Simulation summary

crystal	symmetry	case	functional	result
Pd3Ga7	Im-3m	r2SCAN structure	DFT-HSE06	ρλ at constant λ 17.5 ×10⁻¹⁶ Ω m²
tetragonal Sc2BC2	No. 139	r²SCAN geometry	LAK	ρλ along the a axis at constant λ 20.9 ×10⁻¹⁶ Ω m²; ρ₀λ product along c (constant mean free path approximation) 10.7 ×10⁻¹⁶ Ω m²; product of bulk resistivity and electron mean free path ρ_0λ (constant λ, conductivity averaged over directions) 15.8 ×10⁻¹⁶ Ω m²